## Zn2ScGa3O8 (space group R-3m, rhombohedral)
PBEsol results
remark: without LO-TO splitting
highest Γ-point phonon frequency: 666 cm^-1

## WO2 (space group C2/c, monoclinic)
rVV10 results
remark: doubtful
cell length b: 5.737 Å

## Hf4NiAl (space group I422)
HSE06 results
volume: 19.1 A^3/atom

## YPdGa2 (space group R-3m, rhombohedral)
PBEsol results
density of states N(E) averaged over approximately E_F ± 0.2 eV: 0.444 states/eV per atom
Fermi-surface average of v_F: 5.628 10⁵ m/s
Voigt–Reuss–Hill shear modulus: 39.11 GPa
Young's modulus E in the Hill approximation: 103.3 GPa
elastic tensor component C11: 190.3 GPa
elastic tensor component C12: 89.51 GPa